DFT results

Crystal & Symmetry & System & Theory & Result \\
\hline
Mg3YTe4 & Cmmm & +1% biaxial strain in the (001) plane & PBEsol & D(E) averaged from about 0.2 eV below to about 0.2 eV above EF 0.368 states/eV per atom; strain energy 1.338 meV/atom; direction-averaged in-plane stress σip (positive for tension) 0.906 GPa \\
monoclinic C26H16Te2 & P2/c & - & HLE16 & effective mass of electrons 5.95 m_e \\
HfZr7C4As & R3m & - & PBEsol & D(E) averaged from about 0.4 eV below to about 0.4 eV above EF 0.430 states/eV per atom; isotropic shear modulus μ (Hill approximation) 82.62 GPa; Young's modulus (Voigt–Reuss–Hill average) 204.8 GPa; elastic modulus C11 304.6 GPa; elastic modulus C12 71.41 GPa; elastic modulus C13 69.69 GPa \\
Bi2CuAgO4 & P-6m2 & on the lattice of Y2CuAgO4 & r2SCAN & effective mass of electrons 0.39 m_e \\